With B3LYP-D4/C-PCM with 12 explicit outer waters, we obtain for aqueous [Cu(OH)3(H2O)2]⁻ (square pyramidal, doublet) a mean bond length from Cu to hydroxide of 1.962 Å, a mean bond length from Cu to water of 2.280 Å, a number of hydrogen bonds donated to the outer waters of 4 and a number of hydrogen bonds accepted from the outer waters of 6.